Computed values

compound, system, theory, remark, log10 of the complex formation constant at 25 °C
[Cu(H2O)6]²⁺(aq) + CH5N(aq) ⇌ [Cu(CH5N)(H2O)5]²⁺(aq) + H2O, "ligand, in any protonation state: methylamine", r²SCAN-D4/SMD//B3LYP-D4 with 12 explicit outer waters, the same calculation in ωB97M-V/SMD missed its lab check; the method's mean absolute error on like measurements is 1.9 log units, 7.9
ligand exchange reaction [Au(H2O)2]⁺ + I⁻ → [AuI(H2O)] + H2O in water, -, ωB97M-V/C-PCM//B3LYP-D4 with no outer waters, the same calculation in ωB97M-V/SMD missed its lab check, 19.1